* Al4PAsSb2 (Pmm2): r²SCAN lattice parameter a 4.150 Å, lattice constant b 8.303 Å, length of lattice vector c 5.888 Å
* Cs₂KCdF₆ (C2/m), neutral K_Cs, 30 atoms per supercell, pure elements as reference: GGA-PBEsol formation energy E_f 0.29 eV
* BiAs₃Se₆ (P2₁/m): GGA-PBEsol calculated E_g 0.48 eV
* VS₂N₃Cl₂ (P1̄): PET-OMat-S+D3(BJ) (machine-learned potential) average volume per atom 18.3 Å³ per atom
* Mg₃Y₃Pt₂Cu (P31m), neutral V_Pt, 27 atoms per supercell, pure elements as reference: GGA-PBEsol formation energy E_f 2.91 eV
* BaMgAg (I4/mmm), (100) surface, 9.4 Å film: DFT-LDA (remark: doubtful: it includes the strain energy of another functional's geometry) surface energy σ 0.64 J m⁻²
* Mg₃PtPd₂ (P4/mmm): vdW-DF-cx (remark: doubtful: it includes the strain energy of another functional's geometry) formation enthalpy -0.73 eV per atom
* Ti₂InN MAX phase, Fe_Ti, 1 out of 16: HSE substitution energy 2.29 eV
* Fr₂RbSb (P6₃/mmc): GGA-PBEsol density of electronic states g(E) within roughly 0.4 eV on either side of the Fermi level 0.689 states/eV per atom
* FePt₂Au(112̄0) slab (R3̄m), film 6.9 angstroms in thickness: HSE12s (remark: doubtful: it includes the strain energy of another functional's geometry) surface energy σ 1.38 J m⁻²
* Mg₂Zn₆S₇Se (Pm), As_S (site 1 of 7), 1 out of 14: DSH calculated gap between the highest occupied and lowest unoccupied levels 0.000 eV
* BaMgSi (Pnma), neutral V_Mg, cell size N_atoms = 24: r²SCAN calculated largest E_g near the Fermi energy 0.275 eV, calculated gap between the highest occupied and lowest unoccupied levels 0.000 eV
* Hf₂PSe₂ (C2/m): rev-vdW-DF2 average volume per atom 21.7 Å³ per atom
* In₃PAsSb (Pm), Te_As (site 1 of 2), 1 out of 4: GGA-PBEsol calculated gap between the highest occupied and lowest unoccupied levels 0.000 eV
* Be₁₂Nb (I4/mmm), neutral V_Be (14-fold site), cell size N_atoms = 52: r²SCAN density of electronic states g(E) within roughly 0.4 eV on either side of the Fermi level 0.209 states/eV per atom
* Ag₂Cu₃NiSn₂ (Pm), neutral V_Ni, 32 atoms per supercell, pure elements as reference: r²SCAN formation energy E_f 0.37 eV
* ScNiAl₅ (P4/mmm): GGA-PBEsol density of electronic states g(E) within roughly 0.4 eV on either side of the Fermi level 0.322 states/eV per atom
* ordered AlAs₀.₂₅Sb₀.₇₅ (P3m1), neutral V_Al (site 4 of 4), 72 atoms per supercell, pure elements as reference: MACE-MPA-0 (machine-learned potential) formation energy E_f 1.52 eV
* CoPt₂Ni₂Si₄, thin film exposing the (112̄0) face, thickness ~8 Å, Ru replacing the outermost Co atoms: GGA-PBEsol mean distance to the closest neighbouring atom 2.289 Å, distance between the outermost atomic planes 6.302 Å, nearest-neighbour distance from a substitution site to the rest of the slab 2.309 Å
* Sc₂FeS₄ (I4₁/amd), neutral Cuᵢ, cell size N_atoms = 28: HSE density of electronic states g(E) within roughly 0.4 eV on either side of the Fermi level 0.003 states/eV per atom, total magnetic moment per cell 15 Bohr magnetons, maximum atom-resolved spin moment 3.453 Bohr magnetons
* NaMg₂InSe₄(100) slab (I4̄2m), film 6.2 angstroms in thickness: HSE calculated E_g (direct) 2.275 eV
* VMo(110) slab (Pm3̄m), film 6.4 angstroms in thickness: DFT-LDA calculated E_g 0.00 eV
* Ti₃Nb₃Ge₄ (C2), Sb_Ge (site 2 of 3), 1 out of 12: vdW-DF3-opt1 density of electronic states g(E) within roughly 0.4 eV on either side of the Fermi level 0.489 states/eV per atom
* MgScPt (Pnma), (001) surface, 16.5 Å film: r²SCAN mean distance to the closest neighbouring atom 2.676 Å, height difference between the highest and lowest nuclei in the film 14.93 Å, minimum distance between any two atoms 2.600 Å
* FrCuO(100) slab (Cmcm), film 6.1 angstroms in thickness: HSE VBM depth below vacuum 2.61 eV
* Ni3In (I4/mmm), (100) surface, 7.5 Å film: GGA-PBEsol density of electronic states g(E) within roughly 0.2 eV on either side of the Fermi level 1.405 states/eV per atom
* Zr₃Ta₂WC₆ (P1), neutral V_Zr (site 2 of 3), cell size N_atoms = 36: WC density of electronic states g(E) within roughly 0.4 eV on either side of the Fermi level 0.269 states/eV per atom
* Cu₉ZnGa₂ (P4/mmm), neutral Zn_Cu (site 1 of 4), cell size N_atoms = 48: r²SCAN mean radial displacement of the defect's first coordination shell (positive outward) 0.019 Å, largest atomic shift in the host crystal 0.038 Å
* Sn₂GeSiO₈(010) slab (Imm2), film 9.7 angstroms in thickness: HSE calculated E_g 2.78 eV
* Sc₄InSnC₂ (P6̄m2): r²SCAN density of electronic states g(E) within roughly 0.2 eV on either side of the Fermi level 0.319 states/eV per atom
* KH2N (P21212): r²SCAN calculated E_g 2.97 eV
* Ba₂Pd₆GeAs (R3̄m): vdW-DF2 density of electronic states g(E) within roughly 0.4 eV on either side of the Fermi level 0.363 states/eV per atom